First-principles data

PBEsol gives WMo2VS8 (Pmm2) an average DOS within approximately ±0.4 eV of the Fermi level of 0.243 states/eV per atom. WC predicts that MnFeNi6 (P4/mmm) (at 5 GPa) has an average DOS within approximately ±0.4 eV of the Fermi level of 0.897 states/eV per atom, a DOS spin polarization near E_F of -15.20 % and a maximum spin magnetic moment on a single atom of 3.032 μ_B. LDA gives hP12-B2W (P6_3/mmc, No. 194) an average DOS within approximately ±0.4 eV of the Fermi level of 0.279 states/eV per atom. PBEsol predicts that RuTe2 (Pa-3, No. 205) (at 6 GPa) has an average DOS within approximately ±0.4 eV of the Fermi level of 0.558 states/eV per atom. PBE predicts that Nb6WC2As5 (P3m1) has an average DOS within approximately ±0.4 eV of the Fermi level of 0.386 states/eV per atom. PBEsol gives L10 GaMn (spins alternating (001) planes) an average DOS within approximately ±0.4 eV of the Fermi level of 0.624 states/eV per atom, a maximum spin magnetic moment on a single atom of 2.386 μ_B and a total energy relative to the ferromagnetically initialized calculation of 41.15 meV per Mn atom. r²SCAN predicts that NiPtRu6Si4 (Pm, No. 6) has an average DOS within approximately ±0.4 eV of the Fermi level of 0.740 states/eV per atom. r²SCAN predicts that O9RuSr3TiZr (P3m1, No. 156) (-2.4% uniaxial strain along [0001]) has an average DOS within approximately ±0.4 eV of the Fermi level of 0.155 states/eV per atom, a DOS spin polarization near E_F of -99.01 % and a maximum spin magnetic moment on a single atom of 1.110 μ_B. rev-vdW-DF2 gives MnNbS4 (Amm2) (+2.4% biaxial strain in the (100) plane) (remark: doubtful) an average DOS within approximately ±0.4 eV of the Fermi level of 0.476 states/eV per atom and an E(ε) − E(0) of 9.955 meV/atom. r²SCAN predicts that AlAs3Ni4 (P-3m1, No. 164) (P-3m1 order with 12% unlike pairs) has an average DOS within approximately ±0.4 eV of the Fermi level of 0.483 states/eV per atom. PBEsol predicts that Ba2LaNa3O6 (P4/mmm, No. 123) (remark: doubtful) has an average DOS within approximately ±0.4 eV of the Fermi level of 0.734 states/eV per atom. LAK predicts that BiPd (Cmc2_1, No. 36) has an average DOS within approximately ±0.4 eV of the Fermi level of 0.443 states/eV per atom. SCAN gives C14 Fe2Hf (P6_3/mmc, No. 194) an average DOS within approximately ±0.4 eV of the Fermi level of 0.564 states/eV per atom, a DOS spin polarization near E_F of -8.81 % and a maximum spin magnetic moment on a single atom of 2.398 μ_B. r²SCAN gives Hf2NbSe8Ti (Cmm2, No. 35) an average DOS within approximately ±0.4 eV of the Fermi level of 0.459 states/eV per atom. PBE predicts that γ′-CFe4 (Pm-3m, No. 221) (no spin) has an average DOS within approximately ±0.4 eV of the Fermi level of 2.058 states/eV per atom and an energy difference E − E(FM start) of 302.5 meV per Fe atom. PBEsol gives TaNb5N6 (Imm2) (-2% uniaxial strain along [001]) an average DOS within approximately ±0.4 eV of the Fermi level of 0.137 states/eV per atom, an E(ε) − E(0) of 7.085 meV/atom and a σ (uniaxial, tension positive) of -10.64 GPa. PBE predicts that AgAuMg5Zn5 (Pm, No. 6) (-1.5% biaxial strain in the (010) plane, other dimensions held) (remark: doubtful: the average over energy may be far from the value at the Fermi level itself, and can even change the other way) has an average DOS within approximately ±0.4 eV of the Fermi level of 0.323 states/eV per atom. SCAN predicts that IrNi4Pt3Si8 (Pm, No. 6) (+1.6% uniaxial strain along [100], other dimensions held) has an average DOS within approximately ±0.4 eV of the Fermi level of 0.263 states/eV per atom. PBEsol predicts that PtReS2Te2 (Imm2, No. 44) (+2% biaxial strain in the (100) plane, other dimensions held) has an average DOS within approximately ±0.4 eV of the Fermi level of 0.477 states/eV per atom, an E(ε) − E(0) of 4.870 meV/atom and an avg. in-plane stress (+ = tension) of 1.668 GPa. PBEsol gives Pb3Sr (Pm-3m, No. 221) an average DOS within approximately ±0.4 eV of the Fermi level of 0.474 states/eV per atom. WC gives V4AlS8 (F-43m) an average DOS within approximately ±0.4 eV of the Fermi level of 0.495 states/eV per atom and a maximum spin magnetic moment on a single atom of 1.005 μ_B. PBEsol gives Ge2SiSn (P31m, No. 157) (-1.5% biaxial strain in the (0001) plane) an average DOS within approximately ±0.4 eV of the Fermi level of 0.103 states/eV per atom, an E(ε) − E(0) of 5.421 meV/atom and an avg. in-plane stress (+ = tension) of -2.245 GPa. PBEsol gives Mo3ReS8 (P-6m2, No. 187) (at 0.5 GPa) an average DOS within approximately ±0.4 eV of the Fermi level of 0.252 states/eV per atom. vdW-DF-cx predicts that anti-Th3P4-type La4Sb3 has an average DOS within approximately ±0.4 eV of the Fermi level of 0.886 states/eV per atom. PBEsol predicts that FOV (P2_1/c, No. 14) (-0.5% uniaxial strain along [001]) has an average DOS within approximately ±0.4 eV of the Fermi level of 0.355 states/eV per atom, a DOS spin polarization near E_F of 99.54 %, a maximum spin magnetic moment on a single atom of 1.906 μ_B, an E(ε) − E(0) of 0.217 meV/atom and a σ (uniaxial, tension positive) of -1.294 GPa. r²SCAN gives RbAu4In2 (I4/mcm) (+1.6% uniaxial strain along [001]) (remark: doubtful) an average DOS within approximately ±0.4 eV of the Fermi level of 0.350 states/eV per atom and an E(ε) − E(0) of 2.223 meV/atom. LDA predicts that NbS8TaW2 (Cmmm, No. 65) has an average DOS within approximately ±0.4 eV of the Fermi level of 0.442 states/eV per atom. PBEsol gives C14 Fe2W (+1.2% shear strain between [0001] and [1-100]) (remark: doubtful) an average DOS within approximately ±0.4 eV of the Fermi level of 1.168 states/eV per atom, a DOS spin polarization near E_F of 6.57 %, a maximum spin magnetic moment on a single atom of 1.025 μ_B, an E(ε) − E(0) of 0.698 meV/atom and a shear stress τ of 1.572 GPa. LDA gives Nb3TaTe8 (P2/m, No. 10) an average DOS within approximately ±0.4 eV of the Fermi level of 0.653 states/eV per atom. PBEsol predicts that Ir3Co (Cmmm) (+2.25% biaxial strain in the (001) plane, other dimensions held) has an average DOS within approximately ±0.4 eV of the Fermi level of 1.258 states/eV per atom, a maximum spin magnetic moment on a single atom of 1.529 μ_B, an E(ε) − E(0) of 31.51 meV/atom and an avg. in-plane stress (+ = tension) of 15.91 GPa. LDA gives Si2Sn (Cm, No. 8) (on the lattice of GeSi2) an average DOS within approximately ±0.4 eV of the Fermi level of 0.061 states/eV per atom. PBE gives MoO6Re (P2_1/m, No. 11) an average DOS within approximately ±0.4 eV of the Fermi level of 0.212 states/eV per atom.